## AlH(CH$_{3}$)$_{2}$* → Al(CH$_{3}$)$_{2}$* + H* on Al/Ni-terminated NiAl(110) with 7.5 preadsorbed CH$_{3}$ per nm², 0.94 nm² surface supercell
harmonic transition-state theory on rev-vdW-DF2 results
remark: this method missed its lab check on clean surfaces' barriers; the layer rearranges into a lower form than its reference; an adsorbed state may be short-lived; the layer has a lower arrangement that the search missed; counts from the reactant's rearranged layer; the top may be too high, as its layer is in a higher form than the reactant's
lg(k$_{fwd}$/s⁻¹) at 200 °C: 10.7
lg(k$_{fwd}$/s⁻¹) at 300 °C: 11.1
lg(k$_{fwd}$/s⁻¹) at 400 °C: 11.4

## zinc-blende GaP (F-43m), Sb on Ga's site, net spin 0 μB at charge +2 and 1 μB at charge +1
hybrid DFT (HSE06) results
remark: such barriers missed their lab check, and real ones can be far lower
Marcus barrier for electron capture in charge state +2: 0.77 eV
classical activation energy for hole capture at charge +1, from the CC diagram: 0.67 eV
Marcus barrier for valence-band hole capture by the +1 charge state: 0.61 eV

## B-Ta2O5 (C2/c), Sn on Ta's site
hybrid DFT (HSE06) results
remark: the carriers may be the host's own; a charge may not be stable; the host's gap is unsure; not checked against measurements
charge-state transition level (+1/0) referenced to the VBM: 0.60 eV
charge-state transition level (+1/0) under the CBM: 4.15 eV

## elementary step CH$_{3}$(ads) → CH$_{2}$(ads) + H(ads) on NiSi(111) terminated by both Ni and Si, at CH$_{3}$ precoverage of 5.2 nm⁻², 1.16 nm² surface supercell
RPBE//rev-vdW-DF2 results
remark: not checked against measurements; the layer rearranges into a higher form than its reference, and a lower one may exist
reaction energy at infinite separation of the adsorbed species: 0.45 eV

## gas-phase dissociative ionization e⁻ + SiCl2(NMe2)2 → SiCl(NMe2)2 + Cl⁺ + 2 e⁻
CCSD(T)//ωB97X-D3(BJ) results
remark: not checked against measurements
0 K thermochemical limit for the reaction: 17.83 eV

## hydroxylated monoclinic ZrO$_{2}$($\bar{1}$11) surface with a bridging OH density of 4.5 nm⁻², reaction O-Zr(C5H5)(NMe2)2* + O3 → O-Zr(C5H5)(NMe2)(NMeCH2-OOOH)* (oxidant's insertion; following O-H* + ZrCp(NMe2)3 → O-Zr(C5H5)(NMe2)2* + HNMe2; the grafted Zr is bonded to two O of the surface), surface cell area 1.33 nm²
transition-state theory on r2SCAN+rVV10 results
remark: not checked against measurements; a barrierless path may exist; a lower path may exist; a spin crossing wasn't calculated; an electron probably moves on adsorption; one determinant describes ozone poorly; other bonds change too; the surface has already gained unpaired spins
log10[k(100 °C)/s⁻¹], starting from the adsorbed state: 0.1
log10[k(200 °C)/s⁻¹], starting from the adsorbed state: 2.8
log10[k(300 °C)/s⁻¹], starting from the adsorbed state: 4.6
log10[k(400 °C)/s⁻¹], starting from the adsorbed state: 5.8

## α-Al$_{2}$O$_{3}$, mercury replacing aluminum, charge +1, spin 1, about C3 symmetry, nucleus: O with 4 Al at 1.84 to 2.01 Å, 4.2 Å from the atom with the most spin, mean of 3 alike
r2SCAN on HSE06 geometries results
remark: in a test radical the isotropic part was over 25% off the all-electron value
a$_{iso}$(¹⁷O): -3.97 MHz
¹⁷O dipolar hyperfine coupling T (A∥ = a$_{iso}$ + 2T): -2.35 MHz

## Be-doped tetragonal (P42/nmc) ZrO$_{2}$ with Be on 3.12% of cation sites and compensating vacancies on 1.56% of O sites, on a (111) polar-phase template at 0% epitaxial strain, in its own energetically favored orientation, one Zr$_{31}$BeO$_{63}$ quasirandom configuration
HSE06 on r2SCAN+rVV10 geometries results
remark: the same calculation in r2SCAN+rVV10 missed its lab check
relative energy (polar Pca2_1 film = 0): 0.2 meV per formula unit

## β-Ga$_{2}$O$_{3}$ (C2/m), zinc-aluminum pair ($\mathrm{Zn_{Ga}}$–$\mathrm{Al_{Ga}}$), charge 0, spin 1/2, on the Ga site with 4 O at a mean 1.84 Å and the Ga site with 6 O at a mean 2.00 Å, about C1 symmetry, nucleus: Ga with 6 O at 1.93 to 2.09 Å, 3.43 Å from the atom with the most spin
DD-PBE0 on HSE06 geometries results
remark: the isotropic part lacks core polarization
Fermi contact term for ⁶⁹Ga: -15.2 MHz
axial hyperfine coupling constant b of ⁶⁹Ga (with A∥ = a + 2b): 0.38 MHz

## amorphous InGaZnO$_{4}$ surface at a coverage of 6.9 OH per nm², C atom (in C4H11O3Si; bonded to 3 H and C; one of 2 alike) of the adsorbed product of the step O-Si(OEt)3* + H2O → O-Si(OH)(OEt)2* + EtOH (earlier: Si(OEt)4 binds at O-H and loses OEt as EtOH), adsorbed at a surface density of 0.86 × 10¹⁴ per cm²
HSE06 ΔSCF on r2SCAN+rVV10 geometries results
remark: its lab check passed, but had no case like this; one small patch, and a learned potential made the glass; the surface is metastable, as it has a lower form; the product may have lower forms
C 1s core-level binding energy (CLBE, from the surface's pre-adsorption vacuum level, aligned to one measured peak): 289.20 eV

## O-doped InAlP$_{2}$ (P4̅m2), 3.12% O_P, 6.8×10²⁰ cm⁻³, chemically ordered alloy, periodic neutral impurities, r2SCAN lattice of the undoped host, spin-orbit coupling neglected
DFT (r2SCAN) results
remark: not checked against measurements
calculated band gap of the pristine host: 1.920 eV

## GeO$_{2}$ glass, one H2O molecule, transition state at a single cell's bottleneck: centre to nearest atom of the empty glass 2.01 Å, shortest guest–glass separation H···O 1.93 Å
r2SCAN+rVV10 results
remark: a learned potential made the glass; one of the path's saddles is unconfirmed, so the barrier may be too low; a lower path may be missing
total Bader charge of the molecule: 0.04 e
bond length (maximum over the molecule's bonds): 0.972 Å
max. glass-atom displacement: 0.81 Å
ΔE$_{strain}$ of the amorphous host: 0.56 eV